First-principles data

## SrCaAu4 in P6/mmm, (0001) surface, ending in half a plane of Sr over 2 Au
r2SCAN results
out-of-plane displacement of outer strontium atoms (positive away from the slab centre): -0.32 Å

## orthorhombic strontium thioaluminate (SrAl₂S₄) in #70, La at the Sr position, on the 8a site, fractional coordinates 0.12, 0.12, 0.12
r²SCAN with HSE06 band edges results
remark: further charges may be stable
number of unpaired electrons per defect of charge +1: 0.00
number of unpaired electrons per defect of charge 0: 1